Within DFT (PBEsol), Co7Rh [Imm2, #44] (remark: doubtful: the average over energy may be far from the value at the Fermi level itself, and can even change the other way) is found to have an electronic DOS in a window of about ±0.2 eV centered on the Fermi energy of 0.970 states/eV per atom.
Within PET-OMat-S (machine-learned potential), K4BeAsP [R3m, #160] is found to have a softest optical mode frequency at q = 0 (negative if unstable) of 47.74 cm^-1.
Within DFT (PBEsol), Au2CuIn [P4/mmm] is found to have a volume of 16.6 Å³ per atom.
ordered SrHf0.5Ti0.5Se3 [P4mm, #99] was studied in DFT-LDA, where its electronic DOS in a window of about ±0.2 eV centered on the Fermi energy equals 0.192 states/eV per atom.
Within MACE-MPA-0 (machine-learned potential), ScRhSi [Pnma] is found to have a volume of 16.2 Å³ per atom.
BeNa2GeO4 [I-4, #82] (lattice parameters set to BeAg2GeO4 values) was studied in SevenNet-0 (machine-learned potential), where its elastic tensor component C44 equals 58.61 GPa, its ν_H equals 0.260, its longitudinal sound velocity v_l (polycrystalline) equals 6.166 km/s, its transverse acoustic velocity v_T in polycrystalline form equals 3.514 km/s and its elastic Debye temperature θ_D equals 505.0 K.
BeZn3TeS3 [R3m, #160] (ordered, space group Cm, 50% unlike pairs) was studied in r²SCAN0 (remark: doubtful: it includes the strain energy of another functional's geometry), where its energy relative to the ordered R3m structure equals -0.075 meV per atom.
Within DFT-LDA, ordered AgSn0.5Ge0.5Te2 [Fmm2, #42] is found to have an electronic DOS in a window of about ±0.2 eV centered on the Fermi energy of 0.138 states/eV per atom.
Within MACE-MPA-0 (machine-learned potential), Cu2GeSe3 [Cm] is found to have a bulk modulus of 52 GPa.
Within DFT (PBEsol), Cu9InSn2 [P-6m2, #187] is found to have an electronic DOS in a window of about ±0.4 eV centered on the Fermi energy of 0.350 states/eV per atom.
C6H14N4O4Te2 [P-1] (at 0.5 GPa) was studied in DD-RSH-CAM, where its calculated E_g equals 4.06 eV.
Sc4RhCo2Hg [R-3m, #166] (under biaxial strain of +1.2% in the (0001) plane) was studied in DFT (PBEsol), where its perpendicular strain ε_⊥ along the (0001) normal equals -1.187 %.